the clean Cu(111) surface with adsorbed CH3CO2H (molecular adsorption, coverage 1.14 nm⁻²) was studied in RPA@PBEsol//r2SCAN+rVV10 (remark: this method missed its lab check), where its electronic adsorption energy ΔE_ads, exothermic negative equals -0.35 eV.

Within ωB97M-V//r2SCAN+rVV10, CF4 on an amorphous InGaZnO4 film surface with [OH] = 6.9 nm⁻² (molecular adsorption, coverage 0.86 nm⁻²) (remark: not checked against measurements; one small patch, and a learned potential made the glass; the surface is metastable, as it has a lower form) is found to have an electronic adsorption energy ΔE_ads, exothermic negative of -0.33 eV.

Within r2SCAN+rVV10//rev-vdW-DF2, CoCp(CO)2 adsorbed on Si-terminated CoSi2(111) precovered with 1.3 Co(Cp) per nm² (1.49 nm² of surface per periodic cell) (remark: the same calculation in rev-vdW-DF2 missed its lab check on clean surfaces; an adsorbed state may be short-lived) is found to have an adsorbate binding energy (negative = attractive) of -1.45 eV and a weakening of adsorption relative to the clean surface (positive if weaker) of 0.17 eV.

Sn(NMe2)4 adsorbed on hydroxylated monoclinic HfO2(-111), with 2.3 terminal OH and 2.3 bridging OH per nm² (coverage 0.76 per nm², intact) was studied in RPBE-D3//r2SCAN+rVV10 (remark: not checked against measurements; at best metastable, as a reacted form is lower in r2SCAN+rVV10), where its electronic adsorption energy ΔE_ads, exothermic negative equals -1.81 eV.

SiHMe3 adsorbed on bare α-quartz SiO2(0001), closed by siloxane bridges (molecular adsorption, coverage 0.70 nm⁻²) was studied in ωB97M-V//r2SCAN+rVV10 (remark: not checked against measurements), where its electronic adsorption energy ΔE_ads, exothermic negative equals -0.33 eV.

EtSH adsorbed on Ge(100)-(2×1), with one Cl on each dimer atom (molecular adsorption, coverage 0.78 nm⁻²) was studied in r2SCAN+rVV10 (remark: not checked against measurements), where its electronic adsorption energy ΔE_ads, exothermic negative equals -0.27 eV.

Within optB88-vdW//rev-vdW-DF2, SiCl2/TiSi(210) (Si termination, lattice parameters b < c < a) (remark: the same calculation in rev-vdW-DF2 missed its lab check) is found to have an adsorbate binding energy (negative = attractive) of -2.42 eV and a formation energy taking HCl(g), SiH4(g) and H2(g) as reference states of -2.67 eV.

Within RPBE-D3//r2SCAN+rVV10, trisilylamine adsorbed on amorphous Al2O3 with 7.2 OH per nm² (coverage 0.90 per nm², intact) (remark: not checked against measurements; one small patch, and a learned potential made the glass; the surface is metastable, as it has a lower form) is found to have an electronic adsorption energy ΔE_ads, exothermic negative of -0.76 eV.

Within RPBE-D3//r2SCAN+rVV10, adsorbed GaCl3 on fluorinated bixbyite-phase In2O3(111) with an F density of 10.1 nm⁻² (molecular adsorption, coverage 0.56 nm⁻²) (remark: not checked against measurements; one of several forms of this termination; counts from the monomer, though the vapour can be largely dimers; a bond of the surface opens) is found to have an electronic adsorption energy ΔE_ads, exothermic negative of -1.49 eV.

Within r2SCAN+rVV10//rev-vdW-DF2, MoF3(ads) on hex. MoSi2(10-11) (Si-term.) (remark: the same calculation in rev-vdW-DF2 missed its lab check; the surface itself rearranges; a bond is so stretched that an adsorbate may be little more than its pieces; some starts fell apart, so it may be short-lived) is found to have an adsorbate binding energy (negative = attractive) of -3.80 eV and a formation energy w.r.t. Mo(s) + HF(g) + H2(g) of -2.66 eV.

Within optB88-vdW//rev-vdW-DF2, AlH2I adsorbed on the Al/Sc-terminated Al3Sc(111) surface (remark: the same calculation in rev-vdW-DF2 missed its lab check; some starts fell apart, so it may be short-lived) is found to have an adsorbate binding energy (negative = attractive) of -1.87 eV and a formation energy w.r.t. Al(s) + HI(g) + H2(g) of -2.12 eV.

Hf(OiPr)4 adsorbed on bare Cu2O(111) (molecular adsorption, coverage 0.81 nm⁻²) was studied in RPBE-D3//r2SCAN+rVV10 (remark: not checked against measurements; counts from the monomer, though the vapour can be largely dimers), where its electronic adsorption energy ΔE_ads, exothermic negative equals -3.76 eV.